Relaxed structures from a DFT study of an N dangling bond (backed by two Si) near the interface of Si3N4 on Si(001)

They can include metastable forms and reference structures, such as a clean host or a free molecule. Learned potentials proposed many of the starting structures, and made any amorphous part.

A reaction's end (H18N72Si163), relaxed in r2SCAN:
253
Lattice="11.5491 0 0 0 11.5491 0 0.5542 0.4135 28.1478" pbc="T T T"
N 6.859 3.53 0.027
Si 6.561 8.949 0.043
N 11.398 5.021 0.091
N 6.552 10.637 0.117
H 0.114 5.981 0.278
N 4.035 3.926 0.465
N 4.156 0.216 0.569
Si 9.712 0.456 0.795
Si 9.917 4.558 0.978
Si 9.715 8.467 0.975
Si 2.477 3.453 1.145
Si 5.639 3.796 1.212
Si 2.548 11.514 1.236
Si 2.814 7.723 1.328
Si 5.645 11.413 1.409
Si 5.21 7.833 1.546
Si 9.964 2.368 2.216
Si 2.125 5.661 2.344
Si 9.768 6.389 2.377
Si 5.883 5.806 2.507
Si 9.631 10.206 2.485
Si 5.991 1.916 2.576
Si 2.164 9.635 2.578
Si 2.265 1.8 2.705
Si 5.717 9.678 2.928
Si 8.034 2.161 3.724
Si 0.184 6.056 3.701
Si 0.198 2.147 3.787
Si 7.871 6.05 3.771
Si 0.099 9.883 3.768
Si 3.965 5.772 3.888
Si 7.825 9.849 3.954
Si 4.145 1.929 4.055
Si 3.841 9.735 4.22
Si 0.182 4.109 5.109
Si 7.929 4.079 5.116
Si 0.167 7.926 5.143
Si 0.164 0.224 5.195
Si 7.893 0.271 5.227
Si 7.852 7.886 5.242
Si 4.046 3.927 5.301
Si 3.95 7.701 5.319
Si 4.005 0.122 5.494
Si 9.828 4.06 6.517
Si 9.809 0.181 6.602
Si 2.063 4.032 6.562
Si 6.02 4.032 6.56
Si 2.022 7.849 6.613
Si 5.931 7.84 6.6
Si 9.809 7.861 6.554
Si 2.013 0.204 6.689
Si 6.013 0.188 6.686
Si 9.813 2.153 7.917
Si 9.814 5.951 7.937
Si 5.979 2.149 7.981
Si 2.04 2.155 7.986
Si 2.056 5.934 7.958
Si 5.969 5.933 7.959
Si 2.069 9.769 7.975
Si 5.974 9.757 7.976
Si 9.807 9.77 7.953
Si 4.01 2.158 9.295
Si 7.912 2.154 9.317
Si 11.714 5.936 9.337
Si 4.01 5.96 9.285
Si 7.889 5.951 9.313
Si 7.886 9.742 9.342
Si 4.021 9.778 9.306
Si 11.689 2.154 9.35
Si 11.719 9.749 9.353
Si 4.021 0.189 10.595
Si 7.896 0.188 10.604
Si 11.72 0.179 10.627
Si 4.002 4.074 10.68
Si 7.884 4.07 10.716
Si 11.721 4.066 10.742
Si 4.019 7.849 10.698
Si 7.876 7.822 10.74
Si 11.731 7.821 10.746
Si 5.955 0.23 11.922
Si 2.11 0.209 11.958
Si 5.917 4.09 12.043
Si 9.804 11.678 11.967
Si 2.116 4.084 12.098
Si 9.803 4.077 12.091
Si 2.124 7.835 12.12
Si 5.921 7.833 12.1
Si 9.801 7.787 12.108
Si 5.889 2.133 13.314
Si 9.817 2.067 13.267
Si 2.082 9.859 13.331
Si 5.985 9.876 13.275
Si 2.155 2.107 13.354
Si 9.802 9.763 13.352
Si 2.148 5.936 13.601
Si 5.888 5.917 13.56
Si 9.809 5.923 13.594
Si 7.864 2.035 14.525
Si 11.739 2.029 14.595
Si 4.056 10.031 14.571
Si 7.871 9.746 14.676
Si 11.714 9.784 14.712
Si 4.034 2.201 14.794
Si 7.818 5.847 14.92
Si 11.771 5.925 14.986
Si 4.034 5.929 15.117
Si 7.862 11.733 15.913
Si 4.133 8.229 15.972
Si 11.65 11.729 16.021
Si 4.021 0.287 16.128
Si 7.876 3.749 16.082
Si 11.735 3.794 16.102
Si 7.782 7.869 16.142
Si 11.845 7.981 16.24
Si 4.012 3.811 16.581
H 9.621 9.786 17.14
Si 9.692 0.688 17.282
Si 9.813 3.162 17.282
Si 9.75 8.297 17.309
Si 2.362 8.691 17.383
Si 6.045 11.725 17.377
Si 1.999 11.793 17.403
Si 5.926 8.548 17.458
Si 6.186 3.244 17.66
Si 1.825 3.312 17.741
N 6.122 10.153 18.168
N 2.123 10.248 18.26
N 6.296 1.565 18.444
N 1.631 1.64 18.488
N 2.784 7.432 18.527
N 5.666 7.422 18.762
H 6.924 10.129 18.813
N 9.835 3.998 18.869
N 6.678 4.349 18.946
H 11.609 7.141 18.932
N 1.367 4.527 18.958
H 6.447 6.807 18.979
Si 4.191 6.809 19.339
N 11.141 9.891 19.433
Si 9.934 11.156 19.395
N 4.055 5.105 19.464
Si 1.389 7.323 19.541
Si 9.839 8.71 19.613
Si 8.252 4.077 19.669
Si 11.353 4.251 19.765
Si 1.25 10.151 19.788
Si 0.782 1.365 20.058
N 8.756 10.07 20.108
N 10.669 0.862 20.241
Si 6.419 1.706 20.205
Si 5.446 4.347 20.268
Si 2.512 4.872 20.274
H 10.048 1.644 20.426
N 1.643 8.731 20.545
N 7.826 2.631 20.615
N 5.101 2.71 20.675
N 0.503 2.92 20.662
H 6.313 9.061 20.695
N 1.853 6.347 20.818
H 4.022 10.321 20.842
N 1.595 11.528 20.811
N 9.327 7.769 20.99
N 8.444 5.053 21.064
N 4.186 7.197 21.188
N 11.001 5.09 21.271
N 5.988 0.571 21.49
H 4.993 7.743 21.5
Si 2.571 7.748 21.554
Si 8.376 9.217 21.599
N 6.629 9.254 21.649
N 5.843 5.1 21.703
Si 9.61 6.15 21.677
N 3.049 4.337 21.832
N 3.998 10.38 21.864
Si 11.244 3.493 22.046
Si 8.256 3.634 21.995
Si 4.885 1.812 22.135
Si 2.66 11.461 22.232
Si 4.371 5.517 22.264
Si 5.714 10.596 22.276
N 3.173 1.557 22.363
N 9.764 2.816 22.377
H 11.606 8.805 22.54
Si 2.483 3.071 22.847
H 11.023 11.58 22.798
N 11.323 7.985 23.065
N 2.426 8.076 23.137
N 0.802 3.009 23.223
N 8.957 9.525 23.237
N 9.308 6.412 23.419
N 7.975 3.813 23.719
N 8.224 0.939 23.844
N 5.437 2.02 23.807
Si 9.825 8.072 23.836
N 2.107 10.825 23.811
N 10.895 11.508 23.807
Si 9.093 2.425 23.889
N 4.213 5.924 23.929
Si 1.112 7.423 23.949
N 6.064 10.802 23.987
N 1.352 5.778 24.095
Si 9.228 11.079 24.175
H 4.426 7.881 24.295
Si 2.677 9.242 24.343
Si 6.59 0.874 24.43
N 3.075 3.509 24.377
H 0.585 5.266 24.521
Si 8.387 5.331 24.472
Si 2.818 5.183 24.749
N 4.314 8.809 24.695
Si 11.964 2.724 24.846
Si 0.801 11.528 24.774
N 7.044 6.305 24.893
Si 5.504 5.623 25.019
N 10.257 2.501 25.073
Si 4.467 2.782 25.064
N 1.417 8.421 25.346
Si 5.571 9.758 25.286
N 1.288 1.473 25.535
N 10.101 8.389 25.561
N 5.241 4.122 25.792
N 11.937 4.068 25.905
N 8.811 10.831 25.851
N 9.112 4.892 26.009
N 11.89 10.702 26.146
N 6.577 0.997 26.176
Si 10.292 3.719 26.246
N 3.924 1.72 26.311
N 6.985 8.835 26.284
Si 11.666 9.026 26.272
Si 6.766 7.069 26.449
Si 8.823 9.22 26.357
N 2.808 5.322 26.488
N 4.751 10.573 26.51
N 5.191 6.506 26.571
Si 2.305 1.707 26.938
Si 5.039 0.626 26.995
H 4.045 10.028 26.987
Si 8.002 11.934 27.024
Si 4.439 5.049 27.069
Si 1.409 4.561 27.16
H 10.24 3.257 27.631
Si 8.582 5.084 27.679
N 7.786 6.582 27.699
Si 11.998 11.071 27.825
N 9.034 1.322 27.897
N 2.054 3.17 27.939
H 2.987 8.323 28.045
N 11.605 9.243 28.036
N 2.038 11.873 27.994
H 7.751 2.975 28.117
H 8.38 7.31 28.084
N 8.843 9.002 28.067

A reaction's end (H18N72Si163), relaxed in r2SCAN:
253
Lattice="11.5491 0 0 0 11.5491 0 0.5542 0.4135 28.1478" pbc="T T T"
N 6.863 3.53 0.028
Si 6.565 8.949 0.041
N 11.404 5.026 0.092
N 6.56 10.638 0.121
H 0.111 5.99 0.273
N 4.04 3.934 0.466
N 4.16 0.222 0.572
Si 9.717 0.457 0.797
Si 9.924 4.557 0.977
Si 9.72 8.468 0.97
Si 2.482 3.459 1.145
Si 5.643 3.798 1.214
Si 2.552 11.518 1.236
Si 2.815 7.724 1.326
Si 5.649 11.414 1.411
Si 5.212 7.833 1.543
Si 9.968 2.368 2.217
Si 2.126 5.663 2.344
Si 9.77 6.389 2.375
Si 5.886 5.808 2.508
Si 9.632 10.205 2.484
Si 5.994 1.917 2.577
Si 2.165 9.637 2.575
Si 2.268 1.804 2.705
Si 5.718 9.677 2.928
Si 8.037 2.161 3.725
Si 0.184 6.055 3.701
Si 0.201 2.147 3.789
Si 7.874 6.05 3.771
Si 0.1 9.883 3.767
Si 3.966 5.771 3.888
Si 7.825 9.848 3.953
Si 4.146 1.93 4.055
Si 3.841 9.734 4.219
Si 0.182 4.108 5.11
Si 7.928 4.079 5.117
Si 0.166 7.925 5.142
Si 0.164 0.223 5.195
Si 7.893 0.269 5.227
Si 7.852 7.886 5.242
Si 4.046 3.927 5.301
Si 3.949 7.699 5.319
Si 4.004 0.121 5.494
Si 9.827 4.059 6.518
Si 9.808 0.179 6.602
Si 2.062 4.031 6.564
Si 6.019 4.031 6.561
Si 2.02 7.846 6.614
Si 5.93 7.838 6.6
Si 9.809 7.859 6.554
Si 2.012 0.201 6.689
Si 6.011 0.185 6.686
Si 9.81 2.151 7.917
Si 9.811 5.949 7.938
Si 5.975 2.147 7.981
Si 2.037 2.153 7.986
Si 2.052 5.931 7.96
Si 5.966 5.931 7.96
Si 2.066 9.767 7.976
Si 5.97 9.755 7.975
Si 9.804 9.768 7.953
Si 7.908 2.15 9.318
Si 4.006 2.154 9.295
Si 7.885 5.948 9.313
Si 11.71 5.932 9.339
Si 4.006 5.956 9.287
Si 7.883 9.739 9.341
Si 4.017 9.774 9.306
Si 11.684 2.151 9.35
Si 11.714 9.745 9.353
Si 4.015 0.185 10.595
Si 7.889 0.183 10.604
Si 11.714 0.175 10.627
Si 3.996 4.07 10.681
Si 7.879 4.066 10.716
Si 11.714 4.061 10.744
Si 4.013 7.846 10.699
Si 7.87 7.818 10.741
Si 11.725 7.817 10.748
Si 5.948 0.222 11.922
Si 2.102 0.204 11.958
Si 5.912 4.085 12.043
Si 9.796 11.671 11.967
Si 2.109 4.079 12.098
Si 9.795 4.071 12.093
Si 2.117 7.831 12.122
Si 5.916 7.828 12.101
Si 9.795 7.783 12.109
Si 5.881 2.126 13.313
Si 9.805 2.058 13.267
Si 2.072 9.855 13.332
Si 5.975 9.87 13.278
Si 2.144 2.102 13.353
Si 9.794 9.758 13.355
Si 2.139 5.931 13.603
Si 5.88 5.912 13.56
Si 9.801 5.918 13.595
Si 7.852 2.019 14.529
Si 11.727 2.022 14.594
Si 4.045 10.02 14.574
Si 7.861 9.737 14.678
Si 11.706 9.778 14.716
Si 4.025 2.192 14.791
Si 7.809 5.845 14.921
Si 11.762 5.925 14.988
Si 4.025 5.926 15.117
Si 7.85 11.719 15.924
Si 4.121 8.22 15.977
Si 11.642 11.725 16.023
Si 4.014 0.279 16.128
Si 7.87 3.741 16.076
Si 11.721 3.79 16.097
Si 7.77 7.865 16.148
Si 11.84 7.977 16.248
Si 3.999 3.804 16.573
H 9.611 9.787 17.135
Si 9.683 0.679 17.286
Si 9.8 3.153 17.281
Si 9.74 8.299 17.309
Si 2.359 8.68 17.4
Si 6.03 11.7 17.389
Si 1.992 11.787 17.401
Si 5.909 8.53 17.469
Si 6.176 3.218 17.642
Si 1.813 3.31 17.732
N 6.076 10.132 18.184
N 2.111 10.247 18.262
N 6.284 1.55 18.454
N 1.631 1.641 18.482
N 2.773 7.435 18.553
N 5.66 7.377 18.746
H 6.386 6.668 18.81
N 9.813 3.998 18.87
N 6.657 4.336 18.942
N 1.345 4.528 18.939
H 11.585 7.182 18.909
H 6.809 10.096 18.903
N 4.026 5.1 19.437
Si 4.183 6.834 19.411
N 11.132 9.89 19.444
Si 9.928 11.155 19.404
Si 1.358 7.333 19.547
Si 9.823 8.713 19.616
Si 8.235 4.067 19.668
Si 11.339 4.249 19.757
Si 1.246 10.149 19.795
Si 0.787 1.367 20.05
N 8.749 10.077 20.124
N 10.673 0.87 20.227
Si 6.425 1.685 20.214
Si 5.379 4.302 20.187
Si 2.479 4.894 20.265
H 10.053 1.653 20.404
N 7.835 2.618 20.609
N 1.636 8.734 20.555
N 5.115 2.705 20.698
N 0.512 2.926 20.655
N 1.752 6.332 20.822
N 1.595 11.536 20.81
H 4.01 10.252 20.87
N 9.301 7.759 20.986
H 6.133 8.661 21.04
N 8.401 5.047 21.084
N 4.164 7.173 21.187
N 10.96 5.067 21.268
N 6.001 0.56 21.502
Si 2.586 7.726 21.534
H 6.528 5.793 21.604
Si 8.354 9.214 21.601
N 5.791 5.102 21.666
Si 9.603 6.149 21.681
N 6.628 9.215 21.738
N 3.1 4.374 21.813
N 3.996 10.395 21.882
Si 11.257 3.486 22.043
Si 8.308 3.586 21.99
Si 4.894 1.795 22.153
Si 4.295 5.704 22.214
Si 2.661 11.473 22.23
Si 5.708 10.571 22.29
N 3.18 1.574 22.361
N 9.793 2.774 22.377
H 11.601 8.767 22.492
Si 2.514 3.106 22.834
H 11.034 11.562 22.799
N 11.315 7.97 23.05
N 2.419 8.078 23.12
N 0.829 3.039 23.215
N 8.972 9.536 23.231
N 9.296 6.413 23.417
N 7.999 3.804 23.703
N 5.449 2.032 23.813
Si 9.825 8.081 23.831
N 2.106 10.837 23.807
N 10.9 11.52 23.809
N 8.23 0.94 23.854
Si 9.113 2.41 23.9
N 4.226 5.945 23.918
Si 1.111 7.429 23.935
N 6.059 10.821 24
N 1.364 5.786 24.091
H 4.445 7.921 24.239
Si 9.236 11.077 24.177
Si 2.677 9.246 24.32
Si 6.595 0.879 24.441
N 3.089 3.526 24.375
H 0.601 5.271 24.52
Si 8.397 5.322 24.476
Si 2.832 5.2 24.746
N 4.311 8.82 24.693
Si 11.991 2.741 24.838
Si 0.807 11.537 24.773
N 7.049 6.297 24.885
Si 5.501 5.636 25.019
N 10.284 2.507 25.069
Si 4.473 2.793 25.067
N 1.413 8.431 25.33
Si 5.567 9.767 25.285
N 1.3 1.483 25.531
N 10.104 8.393 25.555
N 5.245 4.135 25.792
N 11.952 4.082 25.901
N 8.817 10.835 25.854
N 9.118 4.88 26.01
N 11.895 10.712 26.147
N 6.584 1.006 26.185
Si 10.311 3.719 26.248
N 3.932 1.728 26.312
N 6.99 8.837 26.28
Si 11.67 9.034 26.264
Si 6.775 7.073 26.443
Si 8.826 9.222 26.354
N 2.819 5.336 26.486
N 4.756 10.576 26.52
N 5.199 6.516 26.57
Si 2.313 1.715 26.938
Si 5.043 0.631 26.999
H 4.045 10.035 26.992
Si 8.009 11.936 27.029
Si 4.447 5.06 27.071
Si 1.421 4.573 27.158
H 10.266 3.254 27.632
Si 8.588 5.081 27.679
N 7.797 6.582 27.689
Si 12.003 11.075 27.825
N 9.04 1.327 27.898
N 2.062 3.179 27.936
H 2.989 8.322 28.043
N 11.608 9.246 28.03
N 2.043 11.881 27.993
H 7.755 2.975 28.12
H 8.39 7.311 28.075
N 8.847 9.001 28.064

A reaction's end (H18N72Si163), relaxed in r2SCAN:
253
Lattice="11.5491 0 0 0 11.5491 0 0.5542 0.4135 28.1478" pbc="T T T"
N 6.864 3.534 0.02
Si 6.562 8.962 0.045
N 11.403 5.031 0.081
N 6.552 10.649 0.114
H 0.114 5.994 0.263
N 4.038 3.923 0.452
N 4.155 0.237 0.566
Si 9.715 0.457 0.794
Si 9.931 4.567 0.984
Si 9.718 8.473 0.966
Si 2.478 3.458 1.139
Si 5.64 3.8 1.208
Si 2.546 11.523 1.23
Si 2.815 7.729 1.323
Si 5.644 11.425 1.408
Si 5.211 7.84 1.545
Si 9.969 2.37 2.214
Si 2.128 5.666 2.339
Si 9.772 6.398 2.376
Si 5.885 5.811 2.504
Si 9.633 10.208 2.481
Si 5.994 1.923 2.575
Si 2.166 9.641 2.572
Si 2.265 1.806 2.701
Si 5.718 9.686 2.925
Si 8.038 2.164 3.724
Si 0.188 6.058 3.7
Si 0.201 2.149 3.788
Si 7.874 6.05 3.769
Si 0.102 9.885 3.765
Si 3.967 5.773 3.886
Si 7.826 9.851 3.951
Si 4.145 1.932 4.052
Si 3.842 9.737 4.217
Si 0.184 4.11 5.11
Si 7.931 4.08 5.117
Si 0.17 7.928 5.142
Si 0.167 0.224 5.194
Si 7.896 0.271 5.226
Si 7.854 7.887 5.239
Si 4.048 3.928 5.299
Si 3.952 7.702 5.316
Si 4.007 0.123 5.492
Si 9.83 4.06 6.518
Si 9.811 0.179 6.602
Si 2.065 4.031 6.563
Si 6.022 4.03 6.561
Si 2.025 7.847 6.613
Si 5.933 7.838 6.599
Si 9.811 7.859 6.552
Si 2.016 0.202 6.688
Si 6.015 0.186 6.685
Si 9.815 2.15 7.919
Si 9.816 5.949 7.938
Si 5.981 2.146 7.982
Si 2.043 2.153 7.986
Si 2.058 5.932 7.959
Si 5.971 5.931 7.96
Si 2.071 9.767 7.975
Si 5.976 9.755 7.975
Si 9.809 9.767 7.953
Si 7.913 2.148 9.32
Si 4.012 2.153 9.297
Si 7.89 5.947 9.315
Si 11.716 5.931 9.337
Si 4.013 5.954 9.287
Si 7.888 9.737 9.343
Si 4.023 9.772 9.307
Si 11.691 2.149 9.351
Si 11.721 9.743 9.353
Si 4.023 0.182 10.597
Si 7.897 0.181 10.607
Si 11.723 0.172 10.627
Si 4.004 4.068 10.683
Si 7.885 4.064 10.719
Si 11.722 4.06 10.743
Si 4.021 7.844 10.701
Si 7.877 7.816 10.744
Si 11.734 7.814 10.748
Si 5.955 0.219 11.926
Si 2.111 0.199 11.96
Si 5.92 4.081 12.048
Si 9.807 11.668 11.969
Si 2.117 4.076 12.099
Si 9.805 4.069 12.093
Si 2.126 7.826 12.124
Si 5.922 7.825 12.105
Si 9.805 7.779 12.109
Si 5.887 2.121 13.318
Si 9.816 2.056 13.268
Si 2.085 9.849 13.336
Si 5.984 9.867 13.283
Si 2.154 2.098 13.354
Si 9.809 9.753 13.355
Si 2.15 5.926 13.605
Si 5.888 5.908 13.566
Si 9.811 5.914 13.597
Si 7.864 2.017 14.527
Si 11.738 2.018 14.596
Si 4.055 10.014 14.584
Si 7.878 9.731 14.676
Si 11.719 9.77 14.72
Si 4.03 2.188 14.797
Si 7.82 5.84 14.924
Si 11.773 5.92 14.991
Si 4.032 5.915 15.124
Si 7.867 11.713 15.917
Si 4.135 8.208 15.983
Si 11.653 11.719 16.024
Si 4.018 0.278 16.135
Si 7.87 3.735 16.077
Si 11.736 3.785 16.1
Si 7.785 7.862 16.149
Si 11.86 7.971 16.256
Si 4.006 3.794 16.588
H 9.633 9.781 17.141
Si 9.696 0.673 17.288
Si 9.809 3.15 17.27
Si 9.757 8.291 17.31
Si 2.382 8.672 17.414
Si 6.047 11.693 17.377
Si 1.993 11.782 17.416
Si 5.924 8.522 17.47
Si 6.182 3.216 17.654
Si 1.819 3.301 17.749
N 6.087 10.13 18.168
N 2.112 10.241 18.273
N 6.313 1.534 18.44
N 1.611 1.632 18.499
N 2.807 7.427 18.561
N 5.677 7.384 18.745
N 9.823 3.998 18.855
N 6.665 4.313 18.943
H 11.622 7.193 18.922
H 6.786 10.093 18.919
N 1.364 4.515 18.958
H 6.481 6.829 19.018
Si 4.224 6.818 19.429
Si 9.925 11.149 19.415
N 4.059 5.091 19.467
N 11.136 9.888 19.475
Si 8.242 4.074 19.642
Si 1.396 7.335 19.559
Si 9.828 8.712 19.615
Si 11.345 4.259 19.746
Si 1.256 10.14 19.811
Si 0.758 1.364 20.067
N 8.738 10.071 20.115
Si 6.419 1.67 20.197
N 10.641 0.862 20.273
Si 5.422 4.305 20.267
Si 2.51 4.888 20.281
H 10.021 1.66 20.36
N 7.828 2.616 20.616
N 5.089 2.659 20.647
N 1.681 8.734 20.571
N 0.451 2.921 20.66
N 1.787 6.333 20.829
N 1.579 11.536 20.825
H 3.982 10.195 20.885
N 8.416 5.071 21.035
N 9.299 7.767 20.988
N 10.976 5.108 21.245
N 4.22 7.153 21.204
H 6.054 8.479 21.287
N 6.008 0.55 21.508
Si 2.639 7.7 21.543
Si 9.596 6.154 21.648
Si 8.329 9.202 21.58
N 5.861 4.976 21.746
N 6.61 9.209 21.738
N 3.058 4.345 21.823
N 3.984 10.383 21.889
Si 11.242 3.545 22.041
Si 8.184 3.663 21.952
Si 4.884 1.798 22.123
Si 4.421 5.639 22.202
Si 2.652 11.463 22.234
Si 5.694 10.564 22.275
N 3.181 1.554 22.392
H 11.607 8.738 22.434
N 9.718 2.994 22.453
Si 2.491 3.094 22.827
H 11.028 11.55 22.788
N 11.315 7.98 23.04
N 2.422 8.071 23.123
N 0.794 3.022 23.21
N 8.965 9.541 23.215
N 9.302 6.41 23.404
N 8.21 0.937 23.829
N 5.473 2.071 23.802
N 7.871 3.8 23.752
Si 9.827 8.1 23.811
N 2.087 10.829 23.81
N 10.88 11.547 23.797
Si 9.113 2.376 23.889
N 4.213 5.955 23.908
Si 1.107 7.426 23.922
H 6.906 3.595 24.035
N 6.03 10.823 23.999
N 1.339 5.783 24.09
H 4.432 7.928 24.228
Si 9.224 11.069 24.16
Si 2.664 9.24 24.321
Si 6.572 0.863 24.432
N 3.064 3.523 24.372
H 0.582 5.279 24.542
Si 8.411 5.426 24.515
Si 2.821 5.204 24.714
N 4.297 8.815 24.707
Si 11.97 2.738 24.834
Si 0.792 11.536 24.767
N 7.032 6.326 24.905
Si 5.468 5.684 25.018
N 10.251 2.506 25.08
Si 4.452 2.805 25.056
N 1.399 8.424 25.327
Si 5.547 9.77 25.288
N 1.28 1.482 25.529
N 10.089 8.394 25.542
N 5.253 4.149 25.765
N 8.8 10.837 25.838
N 11.931 4.074 25.904
N 9.116 4.906 26.007
N 11.874 10.711 26.138
N 6.58 1.016 26.174
Si 10.294 3.724 26.25
N 3.925 1.735 26.299
N 6.977 8.845 26.287
Si 11.661 9.031 26.257
Si 8.814 9.226 26.346
N 2.814 5.324 26.466
Si 6.754 7.088 26.473
N 4.746 10.586 26.523
N 5.181 6.524 26.585
Si 2.302 1.715 26.929
Si 5.037 0.641 26.994
H 4.038 10.048 27.005
Si 8.003 11.94 27.021
Si 1.417 4.572 27.148
Si 4.437 5.053 27.062
H 10.208 3.262 27.63
Si 8.589 5.093 27.695
N 7.792 6.589 27.7
Si 11.997 11.074 27.816
N 9.041 1.325 27.889
N 2.054 3.178 27.93
H 2.99 8.326 28.039
N 11.605 9.245 28.024
N 2.039 11.88 27.983
H 7.761 2.98 28.119
H 8.379 7.32 28.091
N 8.844 9.011 28.058
